Simulation summary

Within HSE06, Al on Si's site next to Ge on Si's site in α-quartz SiO2 in P3221 (charge 0, spin 1/2, about C1 symmetry, nucleus: O with 1 Si at 1.62 Å and 1 Ge at 1.71 Å, 2.82 Å from the atom with the most spin) (remark: HSE06, which gave the structure, may spread the hole too far) is found to have a smallest-magnitude principal value of the ¹⁷O hyperfine tensor of 7.13 MHz, a ¹⁷O HFC principal value A_ii (second largest in magnitude) of 7.35 MHz, a ¹⁷O HFC principal value A_ii (greatest in magnitude) of -11.5 MHz and a core-polarization contribution to the ¹⁷O isotropic hyperfine coupling constant of 5.01 MHz.

gaseous Mo(CO)4(NMe3) (name: tetracarbonyl(trimethylamine)molybdenum) was studied in binary-encounter-Bethe (BEB) theory on Hartree-Fock orbitals with an ωB97M-V threshold (remark: not checked against measurements; Hartree-Fock's electronic state may differ from DFT's), where its total electron-impact ionization cross section at 50 eV equals 23.7 Å², its total electron-impact ionization cross section at 70 eV equals 25.9 Å², its total electron-impact ionization cross section at 100 eV equals 25.9 Å², its total electron-impact ionization cross section at 200 eV equals 21.5 Å², its total electron-impact ionization cross section at 500 eV equals 13.0 Å² and its total electron-impact ionization cross section at 1000 eV equals 8.02 Å².

Within PBEsol ΔSCF on HSE06 geometries, a Ga atom (bonded to 5 O at 1.87 to 2.10 Å; 1.1 Å into the amorphous InGaZnO4 from the interface) in a stack of bilayer of a-Al2O3 on top of a-InGaZnO4 (remark: atoms' shifts narrowly missed their lab check; one small model of the interface) is found to have a Ga 2p CLS vs. mean BE inside a-InGaZnO4 of 0.25 eV, an initial-state contribution to the Ga 2p core-level shift relative to the mean line inside the amorphous InGaZnO4 of 0.12 eV and a final-state screening component of the Ga 2p XPS shift from the mean line in the bulk-like region of the amorphous InGaZnO4 of 0.13 eV.

Within B2GP-PLYP-D3(BJ)//ωB97X-D3(BJ), dissociative electron attachment to gas-phase As(SiH3)2 forming SiH3⁻ and As(SiH3) (remark: not checked against measurements) is found to have a minimum energy thermochemically required for the reaction at 0 K of 1.41 eV.

A surface Ti atom (bonded to 8 Si, and to Cl of the adsorbate; level with the adsorbate-free surface's top heavy atom; one of 3 alike) beside intact adsorbed Si2Cl6 on TiSi2(001) (Strukturbericht C54, clean surface) (0.64 nm⁻² coverage) was studied in PBEsol ΔSCF on r2SCAN+rVV10 geometries (remark: its lab check passed, but had no case like this; the thin slab distorts; the surface is metastable, as it has a lower form; partly dissociated, with a bond stretched by over 18%; at best metastable, as a reacted form is lower; a bond of the surface opens), where its XPS chemical shift of Ti 2p3/2 from the substrate component equals 0.54 eV.

Within ωB97X-D3(BJ), the exchange reaction Rh(CH2CHCH2)3(g) + AlH(CH3)2(g) → RhH(CH2CHCH2)2(g) + Al(CH2CHCH2)(CH3)2(g) is found to have an entropy of the singlet transition state for step 1 of 2 relative to the separated reactants at 298 K and 1 bar of -194.7 J/(mol K) and a zero-point correction to the barrier measured from the separated reactants for step 1 of 2 on the singlet pathway of 5.4 kJ mol⁻¹.

Within ωB97M-V/SMD//B3LYP-D4 with no outer waters, aqueous [Sc(HPO4)(H2O)5]⁺ (pentagonal bipyramidal, singlet, ligand bound by 2 phosphoryl O, protonated at phosphoryl O; ligand, in any protonation state: phosphate) is found to have an E(HOMO) of -10.420 eV, an E_LUMO (possibly a diffuse state) of 0.374 eV, a continuum-model energy of solvation of -568.7 kJ mol⁻¹ and an electric dipole moment with respect to the center of mass of 30.91 D.

An O atom (neighbours Zn at 1.97 Å (which has 4 O), Zn at 1.98 Å (4 O), In at 2.09 Å (5 O), Zn at 2.37 Å (4 O); 2.52 Å from the defect) at an O vacancy holding one H (charge +1; as H on metal; the missing O was bonded to 1 In and 3 Zn; nearest metals Zn at 1.9 Å, Zn at 2.0 Å, In at 2.3 Å, Zn at 2.4 Å and Zn at 3.1 Å) in amorphous In-Zn mixed oxide with a molar In-to-Zn ratio of 1:3 was studied in r2SCAN ΔSCF (remark: not checked against measurements; a learned potential made the glass; without the cell's charged background, about 0.2 eV higher per unit of positive charge), where its O 1s BE shift vs. mean O BE of the defect-free film equals 0.12 eV.